Simulation summary

Formula  Symmetry  Functional  Minimum optical phonon frequency ω_min at the Γ point (imaginary modes negative) [cm-1]
MgHfFe4 intermetallic  F-43m, No. 216  GGA-PBEsol  158.1